When tetragonal PbCs₂GeIBr₅ in I4mm, no. 107 is calculated with DFT-PBE, the m_e* is 0.16 m0.

When MgCdGe2P4 in I-4 is calculated with DFT-PBE (remark: doubtful), the m_e* is 0.17 m0.

When tetragonal YPO₄ is calculated with TPSS, the m_e* is 1.52 m0.

When monoclinic ordered Ga₀.₃₇₅Al₀.₆₂₅Sb in Cm, no. 8 is calculated with TPSS, the m_e* is 0.06 m0.

We ran DFT-PBEsol on an atomically thin sheet of ZrSSe and found that its m_e* is 0.34 m0.

We ran DFT-PBE on orthorhombic Pb₂TlCsBr₆ in Pmn2₁, no. 31 and found that its m_e* is 0.57 m0.

When zinc-blende AlN is calculated with DFT (LDA), the m_e* is 0.37 m0.

When monoclinic HfGeO₄ in P2₁/c, no. 14 is calculated with DFT (LDA), the m_e* is 0.43 m0.

We ran rev-vdW-DF2 on an atomically thin sheet of monoclinic ordered W₀.₂₅Mo₀.₇₅O₃ in Cm, no. 8 (2 layers) and found that its m_e* is 0.56 m0.

When Ga2TeSe in R3m is calculated with optB88-vdW (remark: doubtful: the gap is so narrow that the bands may be inverted), the m_e* is 0.07 m0.

We ran DFT-PBEsol on tetragonal KCsH₂F₄ in I422, no. 97 and found that its m_e* is 0.52 m0.

We ran r²SCAN+D3(BJ) on a sheet of γ-GaSe in R3m (1 layer) and found that its m_e* is 0.17 m0.